Computed values

Q: What does optB88-vdW give for Rh5NiIn6 (P2/m)?
A: The theoretical E_gap is 0.00 eV.

Task: estimate the HSE06 result for the (010) surface of Ba3WO6 (C2/m) (6.1 Å film).
Answer: surface energy σ 0.57 J m-2

Task: estimate the vdW-DF-cx result for Co replacing Ge in orthorhombic perovskite zinc metagermanate (substituted fraction x = 1/8) (remark: doubtful: the result may owe much to the strain of another method's geometry).
Answer: theoretical maximum bandgap in the neighbourhood of the Fermi energy 0.608 eV and theoretical E_gap (HOMO-LUMO) 0.000 eV

Task: estimate the HISS result for Ga6NP5 (C222).
Answer: theoretical maximum bandgap in the neighbourhood of the Fermi energy 2.055 eV and theoretical E_gap (HOMO-LUMO) 2.055 eV

Task: estimate the r2SCAN result for the (11-20) RuPt surface (R-3m) (6.8 Å slab).
Answer: average nearest-neighbor distance 2.603 Å, extent of the slab's atomic coordinates along the surface normal 5.368 Å and separation of the closest pair of atoms 2.531 Å

Q: What does HSE06 give for I replacing S in SnS2 (tin(IV) sulfide) (Fd-3m) (substituted fraction x = 1/32) (remark: doubtful)?
A: The ΔE_sub is 0.97 eV.

Q: What does r2SCAN give for BaHCl2 (P2/m) (remark: doubtful)?
A: The orientationally averaged effective hole mass (harmonic average) is 1.395 mₑ.

Task: estimate the rev-vdW-DF2 result for a neutral Si-on-Fe antisite defect in Fe2Si3 (P-3m1) (periodic cell with 30 atoms).
Answer: DOS within ~0.4 eV of EF 0.426 states/eV per atom

Q: What does HSE06 give for a neutral Sn-on-Au antisite defect (9-fold site) in BaAu2AlSn (P4/nmm) (30-atom supercell, referenced to the pure elements) (remark: doubtful: it includes the strain energy of another functional's geometry)?
A: The defect formation enthalpy ΔHf is 0.80 eV.

Task: estimate the r2SCAN result for Mg5CdGa2 (Amm2).
Answer: ΔHf -0.09 eV per atom

Q: What does HSE12s give for the (0001) NiCu2 surface (P-3m1) (12.2 Å slab) (remark: doubtful: it includes the strain energy of another functional's geometry)?
A: The surface energy σ is 1.26 J m-2.

Task: estimate the HISS+SOC result for the (100) InAl4Sb5 surface (I-4m2) (8.8 Å slab).
Answer: theoretical direct band gap 1.783 eV

Q: What does PET-MAD-S 1.6 (machine-learned potential) give for NaLiPo2Se2S2 (F222)?
A: The V/N is 24.7 Å³ per atom.

Q: What does r2SCAN give for a neutral Rh-site vacancy in Ir2Rh (P4/mmm) (periodic cell with 54 atoms)?
A: The DOS within ~0.4 eV of EF is 1.038 states/eV per atom.

Task: estimate the HSE06 result for a neutral C-site vacancy in Sc8C3N (R-3m) (periodic cell with 24 atoms).
Answer: DOS within ~0.4 eV of EF 0.498 states/eV per atom

Q: What does PBEsol give for BiIn3S6 (P21/m)?
A: The orientationally averaged effective hole mass (harmonic average) is 2.228 mₑ, the Voigt–Reuss–Hill shear modulus is 19.00 GPa, the E_VRH is 47.37 GPa, the Hill-averaged Poisson ratio is 0.247 and the longitudinal wave velocity of the polycrystalline aggregate is 3.238 km/s.

Q: What does PET-OMAD-S (machine-learned potential) give for In4SbTe3 (I4/mmm)?
A: The ΔHf is -0.23 eV per atom.

Task: estimate the r2SCAN result for Ga replacing Zn (next to 4 Se) in Hg4Zn2Se3Te3 (P3m1) (substituted fraction x = 1/6).
Answer: ΔE_sub 0.86 eV

Q: What does PBEsol give for FrYO2 (P63/mmc)?
A: The lowest zone-center optical phonon frequency (negative if imaginary) is 33.82 1/cm.

Q: What does HSE03 give for the (100) FrLiHgSe2 surface (I-4m2) (6.6 Å slab)?
A: The theoretical direct band gap is 1.593 eV.

Q: What does HISS give for the (100) Ca2MgS3 surface (Immm) (11.6 Å slab)?
A: The IP is 5.51 eV.

Q: What does HISS give for a (110) thin film of CaSnO3 (calcium tin oxide) (thickness ≈ 12 Å, indices referred to the ordered cell, Sr substituted for the outermost Ca) (remark: doubtful: the cells may differ in a second way, such as a distortion that only some of them made, so their differences needn't come from the stated change)?
A: The IP is 6.84 eV.

Q: What does PBEsol give for the (001) NaCuZrTe3 surface (Pnma) (16.3 Å slab)?
A: The surface energy σ is 0.33 J m-2.

Task: estimate the PBEsol+DMFT result for a freestanding sheet of Na2PdCl6 (sodium hexachloropalladate) (R-3) (2 monolayers).
Answer: largest local d moment surviving at long times in the paramagnet 0.000 Bohr magnetons and maximum equal-time d-shell moment 1.070 Bohr magnetons

Task: estimate the PBEsol result for Hf6CrSnPb (P-6).
Answer: V/N 20.7 Å³ per atom

Q: What does GAM give for Ni replacing Pd (site 3 of 4) in Zr2Pd9Ag (P4/mmm) (substituted fraction x = 1/18)?
A: The DOS within ~0.4 eV of EF is 0.581 states/eV per atom.

Q: What does HSE12s give for the (100) Co2PtNi surface (I4/mmm) (5.4 Å slab)?
A: The theoretical E_gap is 0.00 eV.

Task: estimate the PBEsol result for a neutral W-site vacancy in WPt6In (P4/mmm) (periodic cell with 32 atoms).
Answer: DOS within ~0.4 eV of EF 0.551 states/eV per atom

Task: estimate the PBEsol result for Cd2Hg4SeS5 (P1).
Answer: CdHg2Se3–CdHg2S3 mixing energy (Cc endmembers as reference) 4.009 meV per atom

Q: What does PBEsol+DMFT give for CrFe4Rh (F-43m)?
A: The largest local d moment surviving at long times in the paramagnet is 3.838 Bohr magnetons and the maximum equal-time d-shell moment is 4.030 Bohr magnetons.

Task: estimate the r2SCAN result for neutral interstitial Cl in CsLiTeCl6 (P312) (periodic cell with 27 atoms).
Answer: max. displacement of host atoms 0.339 Å

Task: estimate the HSE06 result for the (10-10) surface of YSeF (P63/mmc) (7.0 Å film).
Answer: average nearest-neighbor distance 2.411 Å, extent of the slab's atomic coordinates along the surface normal 7.545 Å and separation of the closest pair of atoms 1.958 Å